monoclinic S2Se3TeV3 (#8) was studied in optPBE-vdW, where its V/N equals 21 Å^3/atom.
orthorhombic Cl4Li2Mg (#65) was studied in DD-RSH-CAM, where its calculated E_gap equals 9.3 eV.